DFT results

HSE06 on r²SCAN geometries run on am-InGaZnO₄, O atom (bonded to 2 Ga and 1 Zn; to 1 In, 2 Ga and 1 Zn without the defect; 3.03 Å from the defect) at an O vacancy holding two H (charge +2; as one H on metal and a hydroxyl; the missing O was bonded to 2 In and 1 Zn; nearest metals In at 2.0 Å, In at 2.3 Å, Zn at 2.7 Å, Ga at 3.4 Å and Ga at 3.6 Å) (remark: such values missed their lab check; a learned potential made the glass; the structure isn't a minimum in HSE06) finished: ¹⁷O quadrupole coupling C_Q (eQV_zz/h) = 4.92 MHz